Computed values

an optimally tuned hybrid (PBE-based, with a spin-orbit correction) run on Zn₉Ge₈Ta₂O₃₀ (space group R3) finished: computed E_g,dir − E_g,fund (OT hybrid functional) = 0.06 eV
an optimally tuned hybrid (PBE-based, with a spin-orbit correction) run on ScH₂Br (space group R3̄m) finished: computed E_g,dir − E_g,fund (OT hybrid functional) = 0.19 eV
an optimally tuned hybrid (PBE-based, with a spin-orbit correction) run on InZn₂AgS₄ (space group I4̄) finished: computed E_g,dir − E_g,fund (OT hybrid functional) = 0.00 eV
an optimally tuned hybrid (PBE-based, with a spin-orbit correction) run on ordered In₀.₅Ga₀.₂₅Al₀.₂₅As (space group I4̄) finished: computed E_g,dir − E_g,fund (OT hybrid functional) = 0.00 eV
an optimally tuned hybrid (PBE-based, with a spin-orbit correction) run on ZrCuCsSe₂S (space group Cmcm) finished: computed E_g,dir − E_g,fund (OT hybrid functional) = 0.00 eV
an optimally tuned hybrid (PBE-based, with a spin-orbit correction) run on CdF2 (space group P42/mnm) finished: computed E_g,dir − E_g,fund (OT hybrid functional) = 0.00 eV
an optimally tuned hybrid (PBE-based, with a spin-orbit correction) run on AlGeSe (space group R-3m) finished: computed E_g,dir − E_g,fund (OT hybrid functional) = 0.05 eV
an optimally tuned hybrid (PBE-based, with a spin-orbit correction) run on BiNa₃O₄ (space group P2/c) finished: computed E_g,dir − E_g,fund (OT hybrid functional) = 0.15 eV
an optimally tuned hybrid (PBE-based, with a spin-orbit correction) run on CuPS₃ (space group P4₂/mnm) finished: computed E_g,dir − E_g,fund (OT hybrid functional) = 0.14 eV
an optimally tuned hybrid (PBE-based, with a spin-orbit correction) run on ZnCl₂ (space group P4₂/mnm) finished: computed E_g,dir − E_g,fund (OT hybrid functional) = 0.00 eV
an optimally tuned hybrid (PBE-based, with a spin-orbit correction) run on orthorhombic TiY₂O₅ finished: computed E_g,dir − E_g,fund (OT hybrid functional) = 0.13 eV
an optimally tuned hybrid (PBE-based) run on Mg₂S₂Cl₃ (space group P1̄) finished: computed E_g,dir − E_g,fund (OT hybrid functional) = 0.10 eV, optimally tuned short-range exact-exchange fraction = 42.3 %, quadratic spread of the Wannier function used to tune the functional = 5.54 Å²
an optimally tuned hybrid (PBE-based, with a spin-orbit correction) run on RbAlTiO4 (space group P21/m) finished: computed E_g,dir − E_g,fund (OT hybrid functional) = 0.03 eV
an optimally tuned hybrid (PBE-based, with a spin-orbit correction) run on Na2W2O7 (space group Cmce) finished: computed E_g,dir − E_g,fund (OT hybrid functional) = 0.01 eV
an optimally tuned hybrid (PBE-based, with a spin-orbit correction) run on AlMgYGeO₆ (space group C2/c) finished: computed E_g,dir − E_g,fund (OT hybrid functional) = 0.00 eV
an optimally tuned hybrid (PBE-based, with a spin-orbit correction) run on SbB₄As₃O₁₆ (space group R3) finished: computed E_g,dir − E_g,fund (OT hybrid functional) = 0.00 eV